Task: estimate the r²SCAN result for a neutral V_Nb center (site 4 of 5) in Nb14WZn [No. 123] (32-atom supercell).
Answer: density of states within about 0.4 eV of the Fermi level 1.064 states/eV per atom

Task: estimate the GGA-PBEsol result for BaSi2 [No. 166].
Answer: density of states within about 0.4 eV of the Fermi level 0.370 states/eV per atom

Task: estimate the r²SCAN result for a neutral V_Pt center (next to 6 Al, 2 Mo, 2 Nb and 2 Pt) in NbMoPt2Al4 [No. 25] (32-atom supercell).
Answer: density of states within about 0.4 eV of the Fermi level 0.511 states/eV per atom

Task: estimate the r²SCAN result for Ce substituting for Nb (4-fold site) in gamma-Nb4N3 [I4/mmm] (25% Ce).
Answer: lattice constant c 9.272 Å, mean distance from the doped site to its 4 nearest neighbours 2.373 Å and change in volume per atom 12.69 %

Q: What does GGA-PBEsol give for Sr2GaNbO6 [No. 87]?
A: The lowest optical phonon at the zone centre (negative if imaginary) is 24.42 cm⁻¹, the mean electronic relative permittivity is 4.795, the long-wavelength refractive index (mean over directions) is 2.190 and the birefringence (extraordinary less ordinary index) is 0.013.

Task: estimate the HSEsol+SOC result for the (11-20) surface of BaSrIrGa [R3m] (8.7 Å film).
Answer: density of states within about 0.2 eV of the Fermi level 0.569 states/eV per atom

Q: What does GGA-PBEsol give for a neutral Ga_Zn center (site 2 of 2) in MgIr4Zn2Ga [No. 123] (32-atom supercell)?
A: The density of states within about 0.4 eV of the Fermi level is 0.515 states/eV per atom.

Task: estimate the HSE result for Hf substituting for Ti in TiW6 [R-3m] (1 in 4).
Answer: substitution energy 0.71 eV

Q: What does r2SCAN+SOC give for a neutral V_Sn center in Au3InGaSn [No. 11] (24-atom supercell)?
A: The density of states within about 0.4 eV of the Fermi level is 0.328 states/eV per atom.

Task: estimate the GGA-PBEsol result for a (10-10)-oriented Sc6Zr2Ag surface [No. 189] (21.8 Å thick).
Answer: surface energy 1.61 J/m2

Q: What does rev-vdW-DF2 give for a neutral Mo vacancy (next to 6 Mo and 2 Ti) in TiMo8 [I4/mmm] (27-atom cell, Ti-rich) (remark: doubtful: it includes the strain energy of another functional's geometry)?
A: The defect formation energy is 3.48 eV.

Q: What does LDA give for a (11-20)-oriented CoAu3Al6 surface [No. 156] (4.2 Å thick)?
A: The work function is 4.76 eV.

Task: estimate the r²SCAN result for Ti3Ir2NiGa2Si [No. 38].
Answer: shear modulus (Hill average) 97.14 GPa, Young's modulus (Hill average) 249.8 GPa, energy of mixing from Ti3Ir2NiGa3 and Ti3Ir2NiSi3 in the P-62m structure -20.81 meV/atom, Poisson's ratio (Hill average) 0.286, longitudinal speed of sound in a polycrystal 5.766 km/s and transverse speed of sound in a polycrystal 3.157 km/s

Q: What does LDA give for a Zn_Cu center in Zr3NiCu2Al3 [No. 157] (substitution level 1/6) (remark: doubtful: it includes the strain energy of another functional's geometry)?
A: The substitution energy is -0.19 eV.

Q: What does GGA-PBEsol give for CoPdNi4 [No. 156]?
A: The density of states within about 0.2 eV of the Fermi level is 1.395 states/eV per atom, the spin polarisation near the Fermi level is -74.46 %, the shear modulus (Hill average) is 101.1 GPa, the Young's modulus (Hill average) is 263.5 GPa, the elastic constant C11 is 391.6 GPa and the elastic constant C12 is 155.6 GPa.

Q: What does LDA give for a (11-20)-oriented MgZn2N2 surface [No. 164] (9.9 Å thick)?
A: The ionization energy is 4.70 eV.

Task: estimate the GGA-PBEsol result for a (10-10)-oriented MoPd5 surface [No. 189] (12.4 Å thick).
Answer: work function 4.91 eV

Task: estimate the GGA-PBEsol result for a (1 1 0)-oriented B2 ErZn surface [No. 221] (9.9 Å thick).
Answer: net moment 1.24 μB/atom

Q: What does LDA give for a neutral As-on-Ta antisite (next to 4 As, 1 Nb, 4 P and 2 Ta) in Ta2Nb2As5P3 [Cm] (36-atom cell, from the pure elements) (remark: doubtful: it includes the strain energy of another functional's geometry)?
A: The defect formation energy is 3.92 eV.

Task: estimate the r2SCAN+rVV10+SOC result for the (100) surface of CsCuSe [Cmcm] (8.2 Å film).
Answer: ionization energy 2.86 eV

Q: What does LAK give for LaY2Ga6 [No. 162]?
A: The density of states within about 0.4 eV of the Fermi level is 0.392 states/eV per atom.

Task: estimate the HSE03 result for a (11-20)-oriented Hf3RhS6 surface [No. 148] (9.1 Å thick).
Answer: theoretical band gap 0.00 eV

Q: What does r²SCAN give for InGaBP3 [No. 8]?
A: The hole mass (harmonic mean over directions) is 0.239 m_e.

Q: What does r2SCAN+SOC give for Ge3Si3C4 [C2]?
A: The density of states within about 0.4 eV of the Fermi level is 0.121 states/eV per atom.